Simulation summary

formula, space group, case, functional, remark, result
GaZr₂Se₃S, C2/m, -, PBEsol, -, density 5.076 g/cc; mean distance to the closest neighbouring atom 2.677 Å; cell length a 12.65 Å; b lattice parameter 7.297 Å; c 7.389 Å; conventional unit cell angle β 90.00 degrees
Pd₃HfSc₂Ge₃, Amm2, "(110) surface, film 3.7 angstroms in thickness", r2SCAN, -, D(E) averaged from about 0.2 eV below to about 0.2 eV above EF 0.500 states/eV per atom
Al₆GaBN₈, F4̄3m, "neutral lithium interstitial, 32-atom host supercell", r2SCAN+SOC, doubtful, net magnetic moment of the simulation cell (spin only) 0.064 μB; largest on-site spin moment 0.038 μB
NbWS3Se, P21/m, -, r2SCAN+D3(BJ), -, atomic volume 19 Å^3/atom
Sc₇Te, Cmcm, "sulfur-on-tellurium substitution, 1/4 substitution", PBEsol, doubtful: it relaxed to a cell whose proportions differ from the given one's by over 8%, D(E) averaged from about 0.4 eV below to about 0.4 eV above EF 1.326 states/eV per atom
CaSnO3, Cmcm, "(110) surface, 12.0 Å film", mBEEF, -, "computed direct gap Eg,dir 2.223 eV"
AlCu₂Ag₂, P3m1, -, r2SCAN, -, D(E) averaged from about 0.4 eV below to about 0.4 eV above EF 0.260 states/eV per atom
In₂Au₃Pd, C2/m, "(100) surface, film 5.9 angstroms in thickness", LDA, doubtful: it includes the strain energy of another functional's geometry, surface energy σ 1.5 J m-2
ScLaSe₂, R3̄m, "(112̄0) surface, film 7.9 angstroms in thickness", PBEsol, -, electron work function 2.9 eV
CoNbAs, Pnma, "neutral cobalt monovacancy, 24-atom host supercell", r2SCAN, -, D(E) averaged from about 0.4 eV below to about 0.4 eV above EF 0.661 states/eV per atom
VTi₂Hf₂Se₁₀, -, two-dimensional structure, rMS-RPBEl, -, D(E) averaged from about 0.4 eV below to about 0.4 eV above EF 0.261 states/eV per atom; degree of spin polarisation around EF 50.61 %; largest on-site spin moment 1.367 μB
SnAuMg₄, R3̄m, -, vdW-DF-cx, -, D(E) averaged from about 0.4 eV below to about 0.4 eV above EF 0.374 states/eV per atom
AlZn₂Au₄Mg, R3̄m, "silicon-on-aluminum substitution, 1/4 substitution", HSE06, -, D(E) averaged from about 0.4 eV below to about 0.4 eV above EF 0.219 states/eV per atom
1T-PtS₂, -, "hafnium-on-platinum substitution, 1/9 substitution", HSE06, doubtful: it includes the strain energy of another functional's geometry, substitutional energy -3.5 eV
Pt₅PdFe₂V, Fmm2, -, MACE-MPA-0 (machine-learned potential), -, incompressibility 223 GPa
PbTi₂Ba₃O₉, P3̄m1, "chlorine-on-oxygen substitution (next to 2 Ti), 1/18 substitution", PBEsol, -, computed largest spacing between adjacent energy levels near the Fermi level 1.232 eV; computed occupied-unoccupied gap 0.000 eV
B₂NP, Pmn2₁, -, HISS, -, "computed direct gap Eg,dir 1.973 eV; harmonic average of the effective mass of holes over crystal directions 0.338 m0"
LiNbTe2, P63/mmc, "Ti substituting for Nb, 1 in 8", PBEsol+U, doubtful, net magnetic moment of the simulation cell (spin only) 0.152 μB; largest on-site spin moment 0.045 μB
AlIn₂ScN₄, Amm2, "cadmium-on-scandium substitution, 1/4 substitution", r2SCAN, -, substitutional energy 6.1 eV
Ti₃Zn₂O₈, C2/m, "neutral titanium monovacancy (site 1 of 2), 26-atom host supercell", PBEsol, -, net magnetic moment of the simulation cell (spin only) 4 μB; largest on-site spin moment 0.558 μB
NbCa₂N₃, C2/c, -, SevenNet-0 (machine-learned potential), -, G_VRH 41.49 GPa; modulus of elasticity (Hill average) 111.0 GPa; νH 0.337; longitudinal sound speed in the polycrystalline material 6.685 km s⁻¹; S-wave velocity of the polycrystalline material 3.314 km s⁻¹; ΘD (elastic) 441.7 K
La₆CN₂, P1̄, "(110) surface, film 9.3 angstroms in thickness", HISS, -, computed band gap 0.0 eV
Ni₂TiNa₂S₄, C2/m, "(010) surface, film 5.2 angstroms in thickness", PBEsol, -, mean distance to the closest neighbouring atom 2.304 Å; slab thickness between the outermost nuclei 4.296 Å; separation of the closest pair of atoms 2.088 Å
GaAuMg₂Sr, I4mm, -, PET-OMAD-S (machine-learned potential), -, atomic volume 23 Å^3/atom